First-principles data

- (100)-oriented TiTaO₄ surface [I4₁md, no. 109]: r²SCAN specific surface energy 0.86 J m⁻²
- (112̄2)-oriented lanthanum disilicide surface [P6/mmm, no. 191]: r²SCAN WF 3.55 eV
- zinc indate [P4₁22, no. 91]: r²SCAN magnetic moment 0.00 μ_B/atom
- calcium zirconium trioxide [R3̄, no. 148], elements: metals: r²SCAN minimum site-exchange energy of two unlike atoms 1.59 eV
- (231)-oriented TaW₄ surface [I4/m, no. 87]: r²SCAN WF 4.24 eV
- Bi₂NiO₆ [P4₂/mnm, no. 136]: r2SCAN+U+rVV10 shear modulus μ 65 GPa, elastic modulus 171 GPa
- SrB₄S₇ [Pmn2₁, no. 31]: HSE theoretical Eg^dir 3.87 eV, theoretical electronic band gap Eg with SOC included 3.86 eV
- U₅O₄S₅ [I4/mmm, no. 139]: r²SCAN (remark: the magnetic order is undecided) magnetic moment 0.84 μ_B/atom
- (102)-oriented chalcopyrite silver selenogallate surface: r2SCAN+rVV10 specific surface energy 0.51 J m⁻²
- CaV4O9 [P4/n]: r2SCAN+U bulk modulus B0 65 GPa
- CdBeTe₂ [I4̄2d, no. 122]: r2SCAN+rVV10 magnetic moment 0.00 μ_B/atom
- Ca₃H₅Cl [Cmcm, no. 63]: the study of doping limits (r2SCAN, against HSE06's band edges) n-type doping limit below the CBM -0.06 eV, p-type doping limit relative to the valence band maximum 1.81 eV
- (101̄1)-oriented Th₂Mg₃Cd surface [P6₃/mmc, no. 194]: r2SCAN+rVV10 specific surface energy 1.23 J m⁻²
- Hf2TiN2 [Immm], neutral N vacancy: r²SCAN M_tot(with vacancy) − M_tot(pristine) 0.00 Bohr magnetons
- (001)-oriented Sr₂IrO₅ surface [Pnma, no. 62]: r²SCAN specific surface energy 0.68 J m⁻²
- Sc₄GeS₂ [R3̄m, no. 166]: r²SCAN site magnetic moment (max.) 0.34 Bohr magnetons, magnetisation μ0M 0.12 T, absolute value of the spin polarization at EF 1 %, ferromagnetic stabilization energy relative to the lowest competing magnetic order 5 meV per magnetic atom
- InCl3 [C2/m]: r²SCAN shear modulus μ 6 GPa, elastic modulus 16 GPa
- lanthanum stannate [Fd3̄m, no. 227]: time-dependent r2SCAN main peak position of the TDDFT energy-loss function 30.4 eV
- Ba2ZnAs2 [Ibam]: r2SCAN+rVV10, for its lowest face γs 0.47 J m⁻², surface IP 2.77 eV
- (2̄11)-oriented Pd₁₃Al₂ surface [P1̄, no. 2]: GGA-PBEsol specific surface energy 1.67 J m⁻²
- Ti₃MoGa₂ [P3̄m1, no. 164]: GGA-PBEsol magnetic moment 0.00 μ_B/atom
- rhombohedral bismuth iron oxide [R3c, no. 161]: HSE theoretical Eg^dir 3.57 eV, calculated density 8.27 g cm⁻³, E_hull (compound itself excluded from the hull) 25 meV per atom [lab value: density = 8.31 g/cm³ (polycrystal, pycnometer)]
- (101̄2)-oriented 4H-barium ruthenium trioxide surface [P6₃/mmc, no. 194]: r²SCAN WF 4.07 eV
- C2A [Ima2, no. 46]: the study of doping limits (r2SCAN, against HSE06's band edges) n-type doping limit below the CBM 0.65 eV, p-type doping limit relative to the valence band maximum 0.32 eV
- LaCu₄Al₂ [I4/mmm, no. 139]: r²SCAN average volume per atom 15.7 Å3/atom
- InThO [P4/nmm, no. 129]: r²SCAN magnetic moment 0.00 μ_B/atom
- CaO₃ [Aea2, no. 41]: HSE average volume per atom 12.2 Å3/atom
- (310)-oriented VCr surface [Pm3̄m, no. 221]: r²SCAN specific surface energy 2.61 J m⁻²
- Ca3Ag3In8 [Immm]: r²SCAN magnetic moment 0.00 μ_B/atom
- Ca2YNbO6 [P21/c]: r²SCAN magnetic moment 0.00 μ_B/atom
- AuGeTe [Pca2₁, no. 29]: r2SCAN+rVV10 magnetic moment 0.00 μ_B/atom
- RbCdCl3 [Pnma]: r2SCAN+U, scaled to measurement Mn²⁺ emission energy (r2SCAN+U) 1.95 eV